- bare (110) face of RuAl, surface Ru atom (bonded to 8 Al and 6 Ru; 2.1 Å below the surface's top heavy atom; one of 8 alike): r²SCAN ΔSCF on r²SCAN+rVV10 geometries (remark: its lab check passed, but had no case like this) Ru 3d5/2 BE shift from the substrate signal 0.14 eV, initial-state term of ΔE_B(Ru 3d5/2) relative to the substrate line 0.08 eV, relaxation contribution to the Ru 3d5/2 chemical shift with respect to the substrate peak 0.06 eV